Task: estimate the r²SCAN+rVV10 result for trigonal Bi₂B₉S₉ (P3̄m1) (no spin).
Answer: density 3.86 g cm⁻³ and cohesive energy 4.89 eV/atom

Task: estimate the r²SCAN result for nantokite (copper(I) chloride).
Answer: density 4.28 g cm⁻³, signed distance to the hull of all other phases (positive above) 53 meV/atom and cohesive energy 3.15 eV/atom
When it is measured, the density is 4.14 g/cm³ (γ, zincblende) and the cohesive energy is 144.4 kcal/mol (298 K).

Task: estimate the r²SCAN+U+rVV10 result for NiMo2O7 (C2).
Answer: density 4.71 g cm⁻³ and signed distance to the hull of all other phases (positive above) 112 meV/atom

Q: What does r²SCAN give for tetragonal BaCo₄Pt₂ (P4₂/mnm)?
A: The density is 10.58 g cm⁻³, the signed distance to the hull of all other phases (positive above) is 280 meV/atom, the cohesive energy is 4.71 eV/atom and the N(EF) is 0.48 per eV per atom.

Task: estimate the r²SCAN result for orthorhombic GdTaB₄ (Pbam).
Answer: density 9.53 g cm⁻³, signed distance to the hull of all other phases (positive above) 88 meV/atom, cohesive energy 6.78 eV/atom and N(EF) 0.14 per eV per atom

Q: What does r²SCAN+U give for monoclinic Na₂CuO₂ (C2/m)?
A: The density is 3.82 g cm⁻³.

Q: What does r²SCAN give for K4Pt5I6Cl12 (P-1)?
A: The density is 4.46 g cm⁻³ and the cohesive energy is 3.03 eV/atom.

Q: What does r²SCAN give for ZnMoN2 (R3m)?
A: The density is 7.53 g cm⁻³, the signed distance to the hull of all other phases (positive above) is 8 meV/atom and the cohesive energy is 4.60 eV/atom.

Task: estimate the r²SCAN result for BaSrAlNbO6 (F-43m).
Answer: density 5.97 g cm⁻³, signed distance to the hull of all other phases (positive above) 15 meV/atom and cohesive energy 6.34 eV/atom

Q: What does r²SCAN give for rhombohedral Li₂MnPd₃ (R3̄m)?
A: The density is 7.50 g cm⁻³, the signed distance to the hull of all other phases (positive above) is 97 meV/atom, the cohesive energy is 3.48 eV/atom and the N(EF) is 0.37 per eV per atom.

Task: estimate the r²SCAN+rVV10 result for Y2ZnNiSe5 (Cmc21).
Answer: density 5.78 g cm⁻³, signed distance to the hull of all other phases (positive above) 106 meV/atom and cohesive energy 4.57 eV/atom

Q: What does r²SCAN+rVV10 give for CuSc2O3(TeO3) (Pc)?
A: The density is 5.34 g cm⁻³, the signed distance to the hull of all other phases (positive above) is 85 meV/atom and the cohesive energy is 5.62 eV/atom.

Q: What does r²SCAN give for orthorhombic NbRuIn₂Sn₃ (Cmce)?
A: The density is 8.19 g cm⁻³, the signed distance to the hull of all other phases (positive above) is 63 meV/atom, the cohesive energy is 4.01 eV/atom and the N(EF) is 0.31 per eV per atom.

Q: What does r²SCAN+U+rVV10 give for triclinic HoCoFeCl₇ (P1̄)?
A: The density is 3.48 g cm⁻³ and the signed distance to the hull of all other phases (positive above) is 13 meV/atom.

Task: estimate the r²SCAN result for Y3ScSi3 (Cmcm).
Answer: density 4.22 g cm⁻³, signed distance to the hull of all other phases (positive above) 33 meV/atom, cohesive energy 5.16 eV/atom and N(EF) 0.43 per eV per atom

Q: What does r²SCAN+rVV10 give for chalcopyrite cadmium germanium arsenide (I4̄2d)?
A: The density is 5.58 g cm⁻³, the signed distance to the hull of all other phases (positive above) is -15 meV/atom and the cohesive energy is 3.01 eV/atom.
As measured, it has a density of 5.6 g/cm³ (chalcopyrite, 298 K, crystalline).

Q: What does r²SCAN give for NiPd (P4/nmm)?
A: The density is 10.67 g cm⁻³, the signed distance to the hull of all other phases (positive above) is 21 meV/atom, the cohesive energy is 4.37 eV/atom and the N(EF) is 0.73 per eV per atom.

Q: What does r²SCAN+rVV10 give for orthorhombic AgAsSe₃ (Pbca)?
A: The density is 5.49 g cm⁻³, the signed distance to the hull of all other phases (positive above) is 39 meV/atom and the cohesive energy is 2.95 eV/atom.

Task: estimate the r²SCAN+rVV10 result for monoclinic cobalt diantimonide (P2₁/c) (no spin).
Answer: density 8.44 g cm⁻³, cohesive energy 3.64 eV/atom and N(EF) 0.104 per eV per atom
Experiment gives CoSb2 (P21/c) a density of 8.34 g/cm³ (300 K).

Task: estimate the r²SCAN+rVV10 result for monoclinic Au₅Se₂ (P2₁/m) (no spin).
Answer: density 13.04 g cm⁻³, cohesive energy 3.48 eV/atom and N(EF) 0.196 per eV per atom

Q: What does r²SCAN+rVV10 give for MgCr2As2 (P42/nmc)?
A: The density is 4.50 g cm⁻³, the signed distance to the hull of all other phases (positive above) is 239 meV/atom, the cohesive energy is 3.33 eV/atom and the N(EF) is 0.59 per eV per atom.

Task: estimate the r²SCAN result for CaNb6Ga (P4/nmm).
Answer: density 7.12 g cm⁻³, signed distance to the hull of all other phases (positive above) 45 meV/atom, cohesive energy 5.54 eV/atom and N(EF) 1.14 per eV per atom

Task: estimate the r²SCAN result for triclinic Cu₂WO₆ (P1̄).
Answer: density 5.76 g cm⁻³, signed distance to the hull of all other phases (positive above) 50 meV/atom and cohesive energy 4.97 eV/atom

Task: estimate the r²SCAN result for orthorhombic NiBeSi (Pnma).
Answer: density 5.24 g cm⁻³, signed distance to the hull of all other phases (positive above) 115 meV/atom, cohesive energy 4.66 eV/atom and N(EF) 0.14 per eV per atom

Task: estimate the r²SCAN+rVV10 result for orthorhombic NiAs₂S₄ (Pbam).
Answer: density 3.66 g cm⁻³, signed distance to the hull of all other phases (positive above) 66 meV/atom and cohesive energy 3.56 eV/atom

Q: What does r²SCAN+rVV10 give for BiCu3SnS4 (P1)?
A: The density is 5.74 g cm⁻³, the signed distance to the hull of all other phases (positive above) is 27 meV/atom, the cohesive energy is 3.78 eV/atom and the N(EF) is 0.40 per eV per atom.

Q: What does r²SCAN give for orthorhombic ZnIrMoS₄ (Imm2)?
A: The density is 6.28 g cm⁻³, the signed distance to the hull of all other phases (positive above) is 146 meV/atom and the cohesive energy is 4.40 eV/atom.

Task: estimate the r²SCAN+U result for rhombohedral Ba₆Ni₃Sc₂IrO₁₈ (R3̄m).
Answer: density 6.34 g cm⁻³ and signed distance to the hull of all other phases (positive above) 31 meV/atom

Q: What does r²SCAN give for V3In2Sn5 (Cmce)?
A: The density is 7.11 g cm⁻³, the signed distance to the hull of all other phases (positive above) is 61 meV/atom, the cohesive energy is 3.54 eV/atom and the N(EF) is 0.24 per eV per atom.

Task: estimate the r²SCAN result for YHf3N5 (Cm).
Answer: density 8.83 g cm⁻³, signed distance to the hull of all other phases (positive above) 63 meV/atom and cohesive energy 7.09 eV/atom

Q: What does r²SCAN give for tetragonal Ir₃V₂O₁₀ (P4₂/mnm)?
A: The density is 9.03 g cm⁻³, the signed distance to the hull of all other phases (positive above) is 26 meV/atom, the cohesive energy is 5.55 eV/atom and the N(EF) is 0.40 per eV per atom.

Task: estimate the r²SCAN+rVV10 result for triclinic ZrV₂S₅ (P1̄).
Answer: density 3.83 g cm⁻³, signed distance to the hull of all other phases (positive above) 26 meV/atom, cohesive energy 5.34 eV/atom and N(EF) 0.07 per eV per atom